Calculations on Cd2Br3F [C2/m] with hybrid DFT (HSE06) yield a calculated layer band gap of 4.49 eV.
With r²SCAN with HSE06 band edges, we obtain for a V_Cd center in CdZn3S4 [P-43m] (remark: further charges may be stable) a transition level above valence band (+3/+2) of 0.02 eV, a transition level below conduction band (+3/+2) of 2.92 eV, a transition level above valence band (+2/0) of 0.60 eV, a transition level below conduction band (+2/0) of 2.34 eV, a transition level above valence band (-1/-2) of 1.29 eV and a transition level below conduction band (-1/-2) of 1.65 eV.
Calculations on the NaCdVO4 (100) surface [Cmcm] (outermost layer O, subsurface NaCdVO2) with DFT (r2SCAN) yield an empty surface states below conduction bottom of 0.41 eV and a tensile surface stress averaged over directions of 0.4 N/m.
With r²SCAN+rVV10 with HSE06 band edges, we obtain for a V_Te center in AgCuCdSiTe4 [I-4] (optimal growth conditions for forming the defect) a formation energy with Fermi level in mid gap of 2.08 eV.
With hybrid DFT (HSE06), we obtain for a Nb_Ti center in Li3TlTiS4 [P-43m] a transition level above valence band (+1/0) of 2.64 eV, a transition level below conduction band (+1/0) of 0.96 eV, a transition level above valence band (0/-1) of 3.49 eV and a transition level below conduction band (0/-1) of 0.11 eV.
With hybrid DFT (HSE06), we obtain for the MgCdSi2As4 (101) surface [I-4] (outermost layer a half layer of As, subsurface Cd, from the bulk band edges) an electron affinity of 3.23 eV.
With r²SCAN with HSE06 band edges, we obtain for a V_Be center in BeSiAsP [I212121] (optimal growth conditions for forming the defect) (remark: further charges may be stable) a formation energy with Fermi level in mid gap of 2.33 eV.
With hybrid DFT (HSE06), we obtain for the V_S–V_S pair in tungstenite (WS2) [P63/mmc] (remark: v_S–v_S(-2) has its parts in two layers; shallow levels aren't counted) a lowest stable charge of -2 e.